First-principles data

According to TASK, As on Ga's site with added H near the interface of Al2O3 on cation-terminated In0.5Ga0.5As(001) (3.1 Å into the In0.5Ga0.5As from interface 1, the upper cation-terminated (001) face of In0.5Ga0.5As against Al2O3) (remark: one site in one model; the passivant doesn't stay bonded at the defect; its depth differs with its charge; the same calculation in HSE06 missed its lab check) has a transition level above valence band of In0.5Ga0.5As (+1/-1) of 0.77 eV.